Simulation summary

crystal	symmetry	system	method	remark	result
trigonal In5AlP4Sb2	P3m1	point defect As_Sb (site 1 of 2), 1 in 6	DFT (PBEsol)	-	energy of substitution -0.55 eV
tetragonal LaCo4B4 (001) surface	P42/n	3.8 Å film	HISS	doubtful: it includes the strain energy of another functional's geometry	E_surf 2.75 J/m^2
IrAl3	Pnma	In substituting for Al (site 1 of 2), 1 in 24	DFT (PBEsol)	-	DOS within ~0.4 eV of E_F 0.276 states/eV per atom
cubic K2LiHgF6	Fm-3m	-	DFT (r2SCAN)	-	ΔE_f -2.37 eV per atom
cubic Cu2P (111) surface	Fm-3m	6.2 Å film	hybrid DFT (HSE06)	-	DOS within ~0.2 eV of E_F 0.646 states/eV per atom
orthorhombic Mn2Co3Al (010) surface	Cmmm	11.9 Å film	PET-OMat-S (machine-learned potential)	-	E_surf 2.61 J/m^2
ZrTi3Pd12	P4/mmm	-	mBEEF	doubtful: the average over energy may be far from the value at the Fermi level itself, and can even change the other way	DOS within ~0.4 eV of E_F 0.681 states/eV per atom
cubic MgCo	Fd-3m	neutral point defect N_i, 24-atom cell, Mg-rich	r2SCAN+rVV10	doubtful: it includes the strain energy of another functional's geometry	defect formation energy -0.97 eV
SrLaCoH6	F-43m	-	DFT-LDA	doubtful: it includes the strain energy of another functional's geometry	ΔE_f -0.66 eV per atom
orthorhombic HfZrCoNi (110) surface	Amm2	3.8 Å film	DFT (r2SCAN)	-	work function 3.87 eV
rhombohedral NiSnO3 (10-11) surface	R-3	8.6 Å film	SOGGA	-	magnetization M 0.40 Bohr magnetons per atom
Zr2MoCu	Fm-3m	V substituting for Mo, 1 in 8	DFT (r2SCAN)	doubtful	total spin moment m_s of the cell 2.461 μB
Cr3Si-type Nb3Al	-	point defect Mo_Nb, 1 in 24	DFT (PBEsol)	-	DOS within ~0.4 eV of E_F 1.243 states/eV per atom
orthorhombic CaZnO2	Pnma	-	DFT (PBEsol)	-	calculated minimum direct band gap 2.126 eV
tetragonal HfTiGe	I4/mmm	-	HSEsol	-	DOS within ~0.4 eV of E_F 0.683 states/eV per atom
hexagonal MnAl6Si2 (10-10) surface	P-62m	5.9 Å film	BEEF-vdW	-	work function 4.33 eV